Computed values

amorphous Ga-Zn-O with Ga:Zn = 1:1, O atom (bonded to 2 Ga and 1 Zn at 1.85 to 1.95 Å) (the lower in coupling of 2 such), defect-free, quenched sample 8 by r2SCAN meta-GGA (remark: such values missed their lab check; a learned potential made the glass) => C_Q(¹⁷O) 4.91 MHz, electric field gradient asymmetry parameter 0.54
hydrolysis of GeH<sub>3</sub>–SiH<sub>3</sub> (a cluster mimicking SiGe) at the Ge–Si bond promoted by NH<sub>3</sub>(aq), 3 further explicit waters, etchant at 1 mol/L, direct path with no adduct by ωB97M-V/SMD//B3LYP-D4 (remark: this method missed its lab check) => ΔG(separated reactants → reactant complex) at 25 °C 29.1 kJ mol⁻¹, relative Gibbs energy ΔG of the intermediate (bond cleaved, incoming group bound to the central atom, 25 °C, separated reactants as zero) 136.8 kJ mol⁻¹, ΔG‡(TS2, H transfer) measured from the separated reactants at 25 °C 148.4 kJ mol⁻¹, G(product complex) − G(separated reactants) at 25 °C 24.3 kJ mol⁻¹
the aqueous cleavage of the Si-N bond of SiF3-NHBH2 (a cluster model of SiBN) by OH⁻, 3 further explicit waters, etchant at 1 mol/L, associative path by PBE0-D3(BJ)/SMD//B3LYP-D4 (remark: this method missed its lab check) => ΔG(separated reactants → reactant complex) at 25 °C 25.4 kJ mol⁻¹, Gibbs free energy of the first transition state (Si-O bond formation and H transfer) relative to the separated reactants at 25 °C 38.3 kJ mol⁻¹, ΔG of the adduct intermediate with respect to the separate reactants at 25 °C -68.0 kJ mol⁻¹, ΔG(separated reactants → TS2) for Si–N bond cleavage with 2 transfers of H at 25 °C 20.9 kJ mol⁻¹, G(product complex) − G(separated reactants) at 25 °C -110.9 kJ mol⁻¹
low-density a-InGaZnO<sub>4</sub> (ρ = 5.53 g/cm³), O atom (neighbours In at 2.06 Å (which has 5 O), In at 2.07 Å (5 O), In at 2.23 Å (6 O)), defect-free, quenched sample 7, 1 eV broadening, energy scale calibrated to ZnO's measured peak by LAK with a full core hole on r2SCAN geometries (remark: not checked against measurements; a learned potential made the glass) => σ<sub>peak</sub> (O K-edge absorption, 1st of 2 peaks) 1.02 Mb, O K-edge XAS intensity at the top of peak 2 of 2 (as a cross section) 0.72 Mb
H abstraction from adsorbed BH<sub>2</sub>OC(CF<sub>3</sub>)(CHC(CF<sub>3</sub>)(O)), giving BHOC(CF<sub>3</sub>)(CHC(CF<sub>3</sub>)(O))* + H*, on Rh(211) by harmonic transition-state theory on optB88-vdW//rev-vdW-DF2 (remark: the same calculation in rev-vdW-DF2 missed its lab check on barriers; a lower, chelated state may have been missed) => base-10 logarithm of the forward reaction rate constant in s⁻¹ at 200 °C 11.0, base-10 logarithm of the forward reaction rate constant in s⁻¹ at 300 °C 11.5, base-10 logarithm of the forward reaction rate constant in s⁻¹ at 400 °C 11.8
an uncharged 180° domain wall in an SnS-type monolayer of PbGeS2 (Ge and S above, Pb and S below), started on a row with a lower metal, two walls per 6 cells by DFT-LDA (remark: not checked against measurements; the wall may be at a saddle, and functionals differ widely) => domain wall formation energy (< 0 when stripe domains are lower in energy) 40.02 meV/Å, maximum polar displacement within a domain as a fraction of the single-domain value 1.05
reaction Al(CH3CH(CH2)CH3)3* → Al(CH3CH(CH2)CH3)2* + CH3CH(CH2)CH3* on Al/Ni-terminated NiAl(110) precovered with 3.0 (EtCp) per nm², 1.64 nm² cell by optB88-vdW//rev-vdW-DF2 (remark: the same calculation in rev-vdW-DF2 missed its lab check on clean surfaces' barriers; only an estimate, as no saddle converged) => E<sub>a</sub> from the adsorbed reactant 2.74 eV, energy of the activated complex relative to the reactant in the gas phase 1.56 eV
amorphous In-Zn-O with In:Zn = 5:1, O atom (bonded to 3 In and 1 Zn; 3.11 Å from the defect) at an O vacancy holding one H (charge +1; as H on metal; the missing O was bonded to 3 In; nearest metals In at 1.9 Å, In at 2.0 Å, In at 2.1 Å, Zn at 3.5 Å and In at 3.5 Å) by r2SCAN meta-GGA (remark: such values missed their lab check; a learned potential made the glass) => C_Q(¹⁷O) 1.05 MHz, electric field gradient asymmetry parameter 0.31
hexagonal lanthanum sesquioxide, Hf on the La site neighboring a La-site vacancy (Hf<sub>La</sub>–V<sub>La</sub>), charge +1, spin 1/2, about C1 symmetry, nucleus: Hf with 6 O at 2.09 to 2.17 Å, part of the defect, 3.99 Å from the atom with the most spin by DD-PBE0 on HSE06 geometries (remark: a lower, rearranged state exists; the isotropic part lacks core polarization) => A<sub>iso</sub>(¹⁷⁷Hf) -0.34 MHz, ¹⁷⁷Hf dipolar HFC A<sub>dip</sub> (A∥ = A<sub>iso</sub> + 2A_dip) 0.03 MHz
bare AlN(10-10), ordered monolayer of the carboxylic acid C9H18O2 (R-COOH → RCOO* + H*, R = octyl, H* on a surface anion) by r2SCAN+rVV10 on rev-vdW-DF2 geometries (remark: not checked against measurements; a small difference, which magnifies errors) => energy change per molecule added on taking the packing density from 2.59 to 3.24 per nm² (negative if energy is released) -5.6 eV, energy change per molecule added on taking the packing density from 3.24 to 4.32 per nm² (negative if energy is released) -2.9 eV
bare monoclinic HfO2(-111), Cl atom (in Cl2Si; bonded to Si, and to Hf of the surface) of the adsorbed product of the step SiCl3* → SiCl2* + Cl* (earlier: Si2Cl6 dissociates at its bond to SiCl3; SiCl3 = trichlorosilyl), coverage 0.76 per nm² by HSE06 ΔSCF on r2SCAN+rVV10 geometries (remark: not checked against measurements; the product may have lower forms) => Cl 2p3/2 core-level shift (CLS) from the line of Cl bound to Si in gas-phase Si<sub>2</sub>Cl<sub>6</sub> -0.99 eV
a-Si<sub>2</sub>N<sub>2</sub>O (1.7 NH<sub>2</sub> nm⁻², 3.4 OH nm⁻², 3.4 NH nm⁻²), etch step (*NH)(*O)SiF2 + HF(g) + NH3(g) → (*NH)SiF3 + *OH + NH3(g) (HF breaking the Si-O back bond, with NH3 as the proton's relay; once the site has reacted with 1 HF), at the Si that starts bonded to F at 1.58, F at 1.60, O at 1.62 and N at 1.68 Å, whose 1.62 Å bond breaks, 1.18 nm² cell by r2SCAN+rVV10 (remark: one patch of a glass that a learned potential made; one site of one small amorphous model; the surface is metastable, as it has a lower form) => ZPE correction to E<sub>TS</sub> (referenced to the separated reactants) 0.24 eV